low-density amorphous InGaZnO4 (5.24 g/cm³), O atom (bonded to 1 In and 2 Ga; 2.70 Å from the defect) at an O vacancy holding one H (charge +1; as H on metal; the missing O was bonded to 2 Ga and 1 Zn; nearest metals Ga at 1.9 Å, Zn at 2.7 Å, Ga at 3.1 Å, Zn at 3.2 Å and Ga at 3.3 Å) by r2SCAN (remark: not checked against measurements; a learned potential made the glass; without the cell's charged background, about 0.2 eV higher per unit of positive charge; with the core hole its sign may differ) => initial-state O 1s core-level binding energy shift relative to the O average in the defect-free film 0.50 eV, O 1s binding energy shift without final-state effects, relative to the same atom in the absence of the defect 0.07 eV
non-crystalline In–Ga–Zn oxide with [In]:[Ga]:[Zn] = 1:3:6, O atom (bonded to 1 Ga and 3 Zn; 2.58 Å from the defect) at an O vacancy holding two H (charge +2; as one H on metal and a hydroxyl; the missing O was bonded to 1 Ga and 3 Zn; nearest metals Ga at 1.8 Å, Zn at 2.1 Å, Zn at 2.3 Å, Zn at 2.8 Å and Zn at 3.3 Å) by r2SCAN (remark: not checked against measurements; a learned potential made the glass; the structure isn't a minimum in HSE06; without the cell's charged background, about 0.2 eV higher per unit of positive charge; with the core hole its sign may differ) => initial-state O 1s core-level binding energy shift relative to the O average in the defect-free film 0.44 eV, O 1s binding energy shift without final-state effects, relative to the same atom in the absence of the defect 0.60 eV
amorphous In-Ga-Zn oxide (In:Ga:Zn = 1:1:4), O atom (bonded to 1 Ga and 3 Zn; 2.79 Å from the defect) at an O vacancy holding one H (charge -1; as H on metal; the missing O was bonded to 1 In and 3 Zn; nearest metals Ga at 1.5 Å, In at 1.8 Å, Zn at 2.5 Å, Zn at 2.6 Å and Zn at 3.3 Å) by r2SCAN (remark: not checked against measurements; a learned potential made the glass; metals trap two of the electrons, and in HSE06 such forms are almost never as stable as charge +1; without the cell's charged background, about 0.2 eV higher per unit of positive charge; with the core hole its sign may differ) => initial-state O 1s core-level binding energy shift relative to the O average in the defect-free film -0.20 eV, O 1s binding energy shift without final-state effects, relative to the same atom in the absence of the defect 0.18 eV
non-crystalline In–Ga–Zn oxide with [In]:[Ga]:[Zn] = 2:1:3, O atom (bonded to 2 In, 1 Ga and 1 Zn; 2.84 Å from the defect) at an O vacancy holding two H (charge 0; as two H on metals; the missing O was bonded to 1 In and 2 Zn; nearest metals Zn at 2.2 Å, In at 2.2 Å, Zn at 2.4 Å, In at 2.9 Å and Zn at 3.2 Å) by r2SCAN (remark: not checked against measurements; a learned potential made the glass; with the core hole its sign may differ) => initial-state O 1s core-level binding energy shift relative to the O average in the defect-free film 0.31 eV, O 1s binding energy shift without final-state effects, relative to the same atom in the absence of the defect -0.06 eV